We ran vdW-DF2 on Ga substituting for B in Hf2Ru6B in Fm-3m (1 in 4) and found that its density of electronic states g(E) within roughly 0.4 eV on either side of the Fermi level is 1.181 states/eV per atom. When an Al_{Ga} center in Ta2Fe3Ga in P63/mmc (1-in-6 replacement) is calculated with HSE06 hybrid DFT, the density of electronic states g(E) within roughly 0.4 eV on either side of the Fermi level is 0.622 states/eV per atom, the spin polarization around the Fermi energy is 35.04 %, the total spin magnetic moment of the cell is 34.99 μB and the maximum atom-resolved spin moment is 2.722 μB. We ran DFT (PBEsol) on a neutral Nb_{Ti} center in Ti2TaNbCo12 in P4/mmm (32-atom supercell) and found that its density of electronic states g(E) within roughly 0.4 eV on either side of the Fermi level is 1.187 states/eV per atom. We ran r²SCAN+rVV10 on a neutral H_{i} center in Mn6N in C2/m (28-atom supercell) and found that its density of electronic states g(E) within roughly 0.4 eV on either side of the Fermi level is 1.068 states/eV per atom.